DFT results

Calculations on C7H3NO4Zn (Pna21) with r²SCAN+rVV10 yield a quadrupole coupling size (N) of 3.18 MHz and a highest NQR line (N) of 2.47 MHz.
With r²SCAN with spin–orbit coupling, we obtain for Sc2OSe2 (Ibam, no. 72) a r2SCAN gap with the coupling of 0.10 eV.
With HSE, we obtain for cesium indium plutonium bromide (Cs3InPu2Br9) (C2/m, no. 12) a computed band gap of 0.00 eV.
Calculations on silver gallium oxide (AgGaO2) (I-42d, no. 122) with r²SCAN shifted to the HSE06 gap yield a refractive index at long wavelengths of 2.05, an electronic permittivity of 4.20, a refractive index at 589 nm of 2.25, a birefringence at long wavelengths of 0.032, a birefringence at 589 nm of 0.295 and an onset of direct absorption at 1 per μm of 1.78 eV.